First-principles data

| compound | symmetry | case | theory | remark | magnetic moment [μB per atom] |
|---|---|---|---|---|---|
| CoCu2I4 | I-42m | - | WC | - | 0.00 |
| V2PtS4Se2 | C2/m | - | HSE06+D3(BJ) | - | 0.26 |
| NiMg3O4 | Pm-3m | uniaxial strain ε = +1.5% along [110] | SCAN+rVV10 | - | 0.00 |
| Cu2RhPt | Fm-3m | - | DFT-LDA | - | 0.14 |
| Ti3Ni2Ga | P4/mmm | on the lattice of Sc3Ni2Ga | HSE06 hybrid DFT | - | 0.64 |
| VSe2 | R3m | at 3 GPa | r2SCAN meta-GGA | - | 0.32 |
| Sn2Fe9Si | Immm | - | HSE12s | doubtful: it relaxed to a cell whose proportions differ from the given one's by over 8% | 2.24 |
| NaIrF6 | R-3 | - | LDA+U | - | 0.25 |